DFT results

Formula	Symmetry	System	Method	Remark	Result
LiVRhTl	F4̄3m	-	DFT (r2SCAN)	-	compression modulus 138 GPa
Sc₂Au₄Cd₃	P3̄m1	-	SOGGA	-	formation energy from the elements -0.5 eV per atom
Cu3Ga	Pm-3m	-	vdW-DF3-opt1	-	calculated band gap 0.0 eV
Pb₄CdS₄Te	I4/m	under uniaxial strain of -0.5% in the [100] direction	DFT (PBEsol)	-	average volume per atom 26 Å³ per atom
Co3Cu3Sn2	Pmmm	-2% uniaxial strain along [010]	MACE-MPA-0 (machine-learned potential)	-	average volume per atom 13 Å³ per atom
MgCd₆S₃Se₄	R3m	-	DFT (PBEsol)	-	formation energy from the elements -0.6 eV per atom
Mo4Au3O12	Im-3	+2% biaxial strain in the (001) plane	DFT (PBEsol)	-	calculated band gap 0.0 eV
ZrTaPt₈	Cmmm	-	MACE-MPA-0 (machine-learned potential)	-	lowest q = 0 optical phonon frequency ν_opt (minus sign if imaginary) 55.98 cm^-1
TiFe₂Al	P4/mmm	-	DFT (r2SCAN)	-	DOS within ~0.2 eV of E_F 0.927 states/eV per atom; Fermi-surface average of v_F 1.987 10⁵ m/s; spin polarisation in the vicinity of the Fermi level -76.39 %; largest atomic spin magnetic moment 0.551 Bohr magnetons
K₄Cd₄As₂BiSb	I4mm	-	hybrid DFT (HSE06)	-	calculated E_g^dir 0.557 eV; hole conductivity effective mass (directional harmonic mean) 0.168 m0
InScN₂	P3m1	-	AM05	doubtful: it includes the strain energy of another functional's geometry	formation energy from the elements -0.8 eV per atom
ZrTiTe₄	P2/m	under uniaxial strain of +2% in the [001] direction	r²SCAN+D3(BJ)	-	maximum first-shell Ti–neighbour separation r_max 2.813 Å; mean lateral strain ε_lat -0.419 %
NiAg₂CuSn₄	C2/m	-	DFT (r2SCAN)	-	calculated band gap 0.0 eV
Rb₂CdSnTe₄	I4̄2m	-	DFT (r2SCAN)	-	hole conductivity effective mass (directional harmonic mean) 0.762 m0; Hill-averaged shear modulus G_H 10.24 GPa; Hill-averaged Young's modulus 25.66 GPa; second-order elastic constant C11 29.05 GPa; second-order elastic constant C12 10.39 GPa
MgTiIrAl	F4̄3m	-	hybrid DFT (HSE06)	-	calculated E_g^dir 1.874 eV; hole conductivity effective mass (directional harmonic mean) 0.692 m0; Hill-averaged shear modulus G_H 84.02 GPa; Hill-averaged Young's modulus 215.8 GPa; second-order elastic constant C11 225.6 GPa; second-order elastic constant C12 137.5 GPa
Hf₂TiPd₄Bi₄	Pm	-	DFT (PBEsol)	-	formation energy from the elements -0.4 eV per atom